DFT results

crystal, symmetry, case, method, remark, result
Cu2CrSe4, -, "Al substituting for Cu in a sheet, 1 in 8", HISS, -, net magnetic moment of the simulation cell (spin only) 2 μB; largest on-site spin moment 2.558 μB
tetragonal Al₄Au₃Rh₃Fe₂, No. 139, -, DFT (r2SCAN), -, net magnetization 0.57 μB per atom
Ba6PN2, P-1, -, MS-PBEl, -, DOS within ~0.4 eV of EF 0.507 states/eV per atom
Ruddlesden-Popper Fe₂Sr₃O₆, -, -, PBEsol+DMFT, not the ground state, maximum long-time d-shell magnetic moment in the paramagnetic phase 4.626 μB; largest instantaneous d-electron local moment 4.661 μB
tetragonal Cd₇Se₅Te₂, No. 119, "neutral cadmium vacancy (site 4 of 4), 28-atom supercell, elemental reference states", DFT (r2SCAN), -, ΔEf 2.63 eV
Ti3Ga, Pm-3m, -, DFT (r2SCAN), -, lattice parameter along the a axis 4.007 angstrom; density 5.507 g/cc; nearest-neighbor distance averaged over all atoms 2.833 angstrom; shortest interatomic contact 2.833 angstrom
tetragonal InZn₂AgTe₄, No. 121, "lead-on-indium substitution, 1 in every 4 substituted", DFT (LDA), -, theoretical energy of the lowest unoccupied state relative to the highest occupied state 0.000 eV
tetragonal Ni₅Ir₄, No. 139, -, HSEsol, -, theoretical bandgap 0.00 eV
WAs, I41md, "(110) surface, 7.1 Å film", DFT (r2SCAN), -, nearest-neighbor distance averaged over all atoms 2.499 angstrom; separation of the film's two opposite outermost atomic planes 6.210 angstrom; shortest interatomic contact 2.428 angstrom
orthorhombic MgHN, No. 40, "(110) face, film 5.3 angstroms in thickness", HISS, -, ionization potential 5.55 eV
Hf2ZrTi2S10, C2/m, "sheet, 2 layers", rev-vdW-DF2, -, electron affinity (EA) 5.83 eV
cubic AlRh₇, No. 225, "copper-on-rhodium substitution (next to 2 Al and 10 Rh), 1 in every 28 substituted", DFT (PBEsol), doubtful, substitution energy E_sub 0.39 eV